Simulation summary

compound  symmetry  case  functional  remark  result
tetragonal TiHf2Mg2  I4/mmm, No. 139  Zn_Mg, on 1 of 10 sublattice sites  r²SCAN  -  substitution energy -0.13 eV
VW2GeSi5  I4mm  (110) surface, 9.0 Å film  GGA-PBEsol  -  surface energy 2.39 J/m2
rhombohedral ZrLa2SrO6  R3, No. 146  -  r²SCAN  -  lattice constant a 6.034 Å; lattice constant c 15.25 Å
trigonal Ir3Mg2Sb  P-3m1, No. 164  -  HSE  -  density of states within about 0.2 eV of the Fermi level 0.252 states/eV per atom
tetragonal Pd2Pt9Ru  P4/mmm, No. 123  -  TM  -  density of states within about 0.4 eV of the Fermi level 1.445 states/eV per atom
trigonal ordered Hf0.75Ti0.25As  P3m1, No. 156  Nb_Ti, on 1 of 4 sublattice sites  optB88-vdW  doubtful: it includes the strain energy of another functional's geometry  substitution energy 1.05 eV
monoclinic In4AsNSb2  Pm, No. 6  -  r²SCAN  -  mean distance from As to its 4 nearest neighbours 2.624 Å; mean distance from N to its 4 nearest neighbours 2.280 Å
CsRb2Au3Sb2  R-3m  -  GGA-PBEsol  -  energy of formation -0.44 eV/atom